Q: What does r2SCAN+rVV10 give for nickel dioxide (P42/mnm, #136)?
A: The spin polarization P close to the Fermi level is -54.58 %, the largest atomic spin magnetic moment is 0.364 μ_B and the ΔE relative to P-3m1 is 106.9 meV per atom.

Task: estimate the r2SCAN result for Pt2NiSn (P4/mmm, #123) (remark: doubtful: the average over energy may be far from the value at the Fermi level itself, and can even change the other way).
Answer: D(E) averaged from about 0.4 eV below to about 0.4 eV above EF 0.488 states/eV per atom

Task: estimate the r2SCAN+D3(BJ) result for C6H4BCl3N2Se (C2/m, #12) (under 1.5 GPa).
Answer: longest C bond length in the first coordination shell 1.440 Å and volume change -8.891 %

Task: estimate the PBEsol result for RbGaHf2O6 (P4/mmm) (+3% biaxial strain in the (110) plane) (remark: doubtful: two programs disagree under PBEsol).
Answer: strain-induced change in total energy 24.11 meV per atom